First-principles data

When AuSn(0001) grown on Ti3Al(0001) is calculated with r2SCAN+rVV10, the shortest distance across is 2.52 Å.

When NbSe3(001) grown on rhombohedral BaTiO3(11-20) is calculated with r2SCAN+rVV10, the shortest distance across is 2.13 Å and the interface dipole is 0.66 eV.